DFT results

r2SCAN with a full core hole run on amorphous Ga2O3, O atom (of a hydroxyl; neighbours Ga at 1.83 Å (which has 4 O), Ga at 1.94 Å (4 O); H at 1.006 Å; 1.01 Å from the defect) at interstitial H (charge +1; as a hydroxyl; nearest metals Ga at 2.3 Å, Ga at 2.4 Å, Ga at 2.4 Å, Ga at 2.5 Å and Ga at 2.9 Å), 1 eV broadening, energy scale calibrated to ZnO's measured peak (remark: not checked against measurements; a learned potential made the glass) finished: O K-edge peak absorption cross section (single peak) = 1.81 Mb
HSE06 on r2SCAN geometries run on amorphous oxide with a metal composition of In:Ga:Zn = 3:2:1, O atom (bonded to 3 In and 1 Zn; 3.91 Å from the defect) at an O vacancy holding two H (charge +2; as one H on metal and a hydroxyl; the missing O was bonded to 1 In, 1 Ga and 1 Zn; nearest metals Zn at 1.9 Å, Ga at 1.9 Å, In at 2.3 Å, Ga at 3.3 Å and In at 3.7 Å) (remark: such values missed their lab check; a learned potential made the glass; the sign means little, as η is near 1) finished: nuclear quadrupole coupling constant C_Q of ¹⁷O = -2.48 MHz
DFT-r2SCAN run on amorphous gallium zinc oxide with an atomic Ga:Zn ratio of 1:5, Zn atom (bonded to 4 O; 3.46 Å from the defect) at an O vacancy (charge +2; the missing O was bonded to 1 Ga and 3 Zn; nearest metals Zn at 1.8 Å, Zn at 2.1 Å, Zn at 2.3 Å, Ga at 2.5 Å and Zn at 3.2 Å) (remark: not checked against measurements; a learned potential made the glass; without the cell's charged background, about 0.2 eV higher per unit of positive charge; with the core hole its sign may differ) finished: initial-state Zn 1s binding energy relative to the average for zinc in the defect-free film = 0.02 eV, initial-state zinc 1s core-electron binding energy minus that of the same atom without the defect = 0.04 eV
B3LYP-D4/C-PCM run on third transition state in the aqueous cleavage of the Si-O bond of Si(OH)3-OSi(CH3)3 (a cluster model of a silylated oxide or low-k film) by HF, 3 further explicit waters, etchant at 1 mol/L, associative path; at this point: Si-O breaks finished: Si–O distance to the leaving group = 2.200 Å, magnitude of the imaginary wavenumber = 118 cm-1
DD-PBE0 on HSE06 geometries run on monoclinic HfO2 (P21/c), C on O's site next to Zr on Hf's site, charge +1, spin 1/2, on the O site with 3 Hf at a mean 2.08 Å, about C1 symmetry, nucleus: Hf with 6 O at 2.07 to 2.25 Å and 1 C at 2.21 Å, 2.21 Å from the atom with the most spin (remark: the isotropic part lacks core polarization) finished: ¹⁷⁷Hf Fermi contact hyperfine interaction = -12.8 MHz, dipolar ¹⁷⁷Hf hyperfine coupling constant T (A∥ = a_iso + 2T) = 1.67 MHz
optB86b-vdW run on AbC AcB-stacked HfSSe on ZrS2, with HfSSe ordered Se-Hf-S from the bottom, stacking order: bottom → top, anions: uppercase, in-plane lattices: strained to match (remark: not checked against measurements) finished: E_VBM − E_vac (top side) = -5.843 eV, vacuum-aligned CBM (top-side vacuum reference) = -5.352 eV
RPBE ΔSCF on r2SCAN+rVV10 geometries run on clean (001)-oriented C54 TiSi2 surface, F atom (bonded to C, and to Ti of the surface) of intact adsorbed CF3, coverage = 0.64/nm2 (remark: not checked against measurements; the thin slab distorts; the surface is metastable, as it has a lower form) finished: ΔBE(F 1s) vs. F bonded to H in HF(g) (adsorbate-free surface work function Φ added) = -3.54 eV
DFT-PBEsol run on cubic Pt (platinum) (No. 225), kink in the B step (close-packed, with a triangular microfacet) on the (111) surface, stepped and kinked (9 11 5) surface, not reconstructed, inter-kink distance = 6.9 Å, terrace width = 8.0 Å, at the Pt site coordinated by 8 atoms within 3.32 Å finished: displacement u⊥ from the bulk lattice site (normal to the vicinal plane, positive outwards) = -0.11 Å, mean signed deviation of bond lengths from their bulk values = -1.4 %, centroid of the occupied d-projected DOS with respect to EF = -2.74 eV